Calculated properties

We ran DFT-PBEsol on Fe3CoS2Se2 (No. 6) (uniaxial [100] strain of -1%) and found that its lattice constant a is 5.068 Å, its lattice constant b is 3.302 Å, its lattice constant c is 6.297 Å, its density is 7.166 g/cm³, its mean distance to the nearest neighbour is 2.195 Å and its shortest distance from Co to its first shell of neighbours is 2.194 Å.

We ran DFT-r2SCAN on WAs (No. 109) and found that its lowest optical phonon at the zone centre (negative if imaginary) is 98.08 cm⁻¹.